Calculated properties

compound & space group & case & method & result \\
\hline
hexagonal LaPdNi$_3$B & P6/mmm & - & r2SCAN & lattice constant a 5.162 Å; lattice constant c 7.162 Å \\
cubic MnCoSb & Fm$\bar{3}$m & point defect Si$_{\mathrm{Sb}}$ (site 1 of 2), 1/8 substitution & PBEsol & lattice constant a 11.29 Å; mean distance from the doped site to its 10 nearest neighbours 2.632 Å; change in volume per atom -2.422 % \\
Ag$_{2}$BeGeSe$_{4}$ & I$\bar{4}$, #82 & - & HSE06 & lattice constant a 5.940 Å; lattice constant c 10.48 Å \\
orthorhombic MgSiO$_3$ & Imm2 & point defect F$_{\mathrm{O}}$ (site 1 of 4), 1/18 substitution & r2SCAN & lattice constant a 2.795 Å; lattice constant b 10.83 Å; lattice constant c 5.889 Å; mean distance from the doped site to its nearest neighbour 1.988 Å; change in volume per atom 3.800 % \\
tetragonal BaCu$_2$S$_2$ & I4/mmm & point defect La$_{\mathrm{Ba}}$, 1/5 substitution & r2SCAN & lattice constant a 3.851 Å; lattice constant c 12.59 Å; mean distance from the doped site to its 8 nearest neighbours 3.183 Å; change in volume per atom -2.253 % \\
rhombohedral SrBi$_2$ZrO$_6$ & R3 & - & HSE06 & lattice constant a 6.046 Å; lattice constant c 15.39 Å \\
beta-ZnP2 & P21/c & Be substituting for P (site 1 of 4), 1 in 32 & r2SCAN & lattice constant a 8.920 Å; lattice constant b 7.316 Å; lattice constant c 7.291 Å; mean distance from the doped site to its 4 nearest neighbours 2.180 Å; change in volume per atom -1.119 % \\
stannite-type Cu$_2$ZnGeTe$_4$ & - & point defect Na$_{\mathrm{Zn}}$, 1/4 substitution & r2SCAN & lattice constant a 6.079 Å; lattice constant c 11.99 Å; mean distance from the doped site to its 4 nearest neighbours 2.877 Å; change in volume per atom 1.757 % \\